Simulation summary

formula  space group  case  theory  result
Zr4N5  #12  -  MACE-MPA-0 (machine-learned potential)  modulus of rigidity (Hill average) 105.3 GPa; E_VRH 267.6 GPa; Poisson's ratio (Voigt–Reuss–Hill average) 0.271; polycrystalline longitudinal elastic wave velocity vl 7.461 km/s; shear sound speed (polycrystalline) 4.182 km/s; ΘD (elastic) 584.4 K
Be8HfSc3  #69  -  PET-MAD-S 1.6 (machine-learned potential)  modulus of rigidity (Hill average) 58.83 GPa; E_VRH 144.2 GPa; Poisson's ratio (Voigt–Reuss–Hill average) 0.225; polycrystalline longitudinal elastic wave velocity vl 6.578 km/s; shear sound speed (polycrystalline) 3.917 km/s; ΘD (elastic) 536.8 K
CoPtCu6  P-6m2  on the lattice of CoPtNi6  PET-OMat-S (machine-learned potential)  modulus of rigidity (Hill average) 64.18 GPa; E_VRH 175.5 GPa; c11 321.1 GPa; c12 201.9 GPa; c13 146.0 GPa; c33 351.4 GPa
PdNi12Ag3  #123  -  EAM (force field)  modulus of rigidity (Hill average) 42.17 GPa; E_VRH 113.8 GPa; c11 156.8 GPa; c12 111.4 GPa; c13 109.7 GPa; c33 154.5 GPa
In2ZnSiO4  C2/m  -  MACE-MPA-0 (machine-learned potential)  modulus of rigidity (Hill average) 45.44 GPa; E_VRH 121.1 GPa; Poisson's ratio (Voigt–Reuss–Hill average) 0.332; polycrystalline longitudinal elastic wave velocity vl 5.376 km/s; shear sound speed (polycrystalline) 2.696 km/s; ΘD (elastic) 384.4 K
Mg2YSbO6  #146  -  DFT (PBEsol)  modulus of rigidity (Hill average) 78.71 GPa; E_VRH 200.1 GPa; c11 264.6 GPa; c12 112.6 GPa; c13 86.25 GPa
Fe3Co6Ni2Pd4  #1  -  EAM (force field)  modulus of rigidity (Hill average) 50.65 GPa; E_VRH 137.4 GPa; ΔE relative to the Cm ordered structure (67% unlike pairs) -0.146 meV atom⁻¹; Poisson's ratio (Voigt–Reuss–Hill average) 0.357; polycrystalline longitudinal elastic wave velocity vl 4.886 km/s; shear sound speed (polycrystalline) 2.305 km/s
Hg4SSe2Te  I-42m  -  Stillinger-Weber (force field)  modulus of rigidity (Hill average) 18.43 GPa; E_VRH 49.50 GPa; largest normal-mode wavenumber at the simulation cell's Brillouin-zone center 332.1 1/cm; configurational energy (P-4m2 ordering taken as zero) -0.494 meV atom⁻¹; Poisson's ratio (Voigt–Reuss–Hill average) 0.343; polycrystalline longitudinal elastic wave velocity vl 3.082 km/s